{"formula": "NiPt3Ge4Te4", "sg": "R3", "xc": "r2SCAN+rVV10", "bulk modulus [GPa]": 119}